When Ti$_3$Pd$_5$ [P4/mmm] is calculated with BEEF-vdW, the average DOS within approximately ±0.2 eV of the Fermi level is 0.803 states/eV per atom, the VRH shear modulus G is 42.10 GPa, the Hill Young's modulus E$_H$ is 115.5 GPa, the elastic stiffness coefficient c$_{11}$ is 177.8 GPa, the elastic stiffness coefficient c$_{12}$ is 158.7 GPa and the elastic stiffness coefficient c$_{13}$ is 112.5 GPa.
When HfNbCGe [P-3m1] (+2.4% biaxial strain in the (11-20) plane, other dimensions held) is calculated with DFT (r2SCAN), the average DOS within approximately ±0.2 eV of the Fermi level is 0.375 states/eV per atom, the strain energy is 21.37 meV atom⁻¹ and the mean in-plane stress σ$_∥$ (positive = tensile) is 9.034 GPa.
We ran vdW-DF-cx on Hf3NbCN3 [Amm2] and found that its average DOS within approximately ±0.2 eV of the Fermi level is 0.298 states/eV per atom.
We ran MVS on CrCo2Ge [Fm-3m] (-4.5% biaxial strain in the (110) plane) and found that its average DOS within approximately ±0.2 eV of the Fermi level is 0.551 states/eV per atom, its average v$_F$ is 1.892 10⁵ m/s, its spin polarization near E$_F$ is 86.12 % and its highest spin moment of any atom is 2.280 μB.